According to GGA-PBEsol, MoTl<sub>6</sub> intermetallic [Fm-3m, #225] has a theoretical band gap of 0.00 eV. According to GGA-PBEsol, Pt<sub>4</sub>GeSi<sub>3</sub> [Pm, #6] (-2.4% equibiaxial strain in (100)) has a density of states within about 0.2 eV of the Fermi level of 0.253 states/eV per atom, an energy relative to the unstrained cell of 15.73 meV/atom and a mean in-plane stress, positive in tension of -6.598 GPa. At the MS2 level, zincblende GaN [F-43m, #216] shows a theoretical smallest direct gap of 1.892 eV. Experimentally, it has a band gap of 3.3 eV (zincblende, 0 K, direct). At the PBEsol+D3(BJ) level, cadmium zinc selenide (Cd<sub>3</sub>ZnSe<sub>4</sub>) [Pm, #6] shows a hole mass (harmonic mean over directions) of 0.178 m_e.